Simulation summary

At the HSE06 hybrid DFT level, ordered PbS0.75Se0.25 (R-3m) (under biaxial strain of -4.5% in the (0001) plane) (remark: doubtful: it includes the strain energy of another functional's geometry) shows a strain energy of 44.41 meV/atom. At the PET-MAD-S 1.6 (machine-learned potential) level, BiSnInAg9 (P3m1) (under biaxial strain of +1% in the (0001) plane) shows a strain energy of 1.030 meV/atom and a direction-averaged in-plane stress σ_ip (positive for tension) of 0.826 GPa. At the DFT (PBE) level, Cd6S3SeTe2 (P3m1) (under biaxial strain of +1.5% in the (0001) plane) shows a strain energy of 2.545 meV/atom and a direction-averaged in-plane stress σ_ip (positive for tension) of 1.057 GPa. According to PET-MAD-S 1.6 (machine-learned potential), Hg2Pt (P4/mmm) (+3% strain applied along the [110] axis) has a strain energy of 2.215 meV/atom and a uniaxial stress σ (positive in tension) of 1.105 GPa. According to DFT (PBEsol), MgGeO3 (C2/m) (+3% biaxial strain in (001), no Poisson relaxation) has a strain energy of 13.29 meV/atom and a direction-averaged in-plane stress σ_ip (positive for tension) of 6.505 GPa. At the CHGNet 0.3.0 (machine-learned potential) level, Al2Ga4N3P3 (P3m1) (under biaxial strain of -1% in the (0001) plane) shows a strain energy of 1.501 meV/atom and a direction-averaged in-plane stress σ_ip (positive for tension) of -1.490 GPa. At the HSE06 hybrid DFT level, a two-dimensional (2D) nanosheet of GeBiSbTe4 (+2% in-plane biaxial strain) (remark: doubtful: it includes the strain energy of another functional's geometry) shows a strain energy of 13.64 meV/atom. According to GFN1-xTB (tight binding), zinc-blende InP (F-43m) (+2.4% shear strain between [110] and [001]) has a strain energy of 1.595 meV/atom and a σ_shear of 0.807 GPa.